According to PBEsol, MgCs2Cl4 (I4/mmm) has a static dielectric constant of 6.9.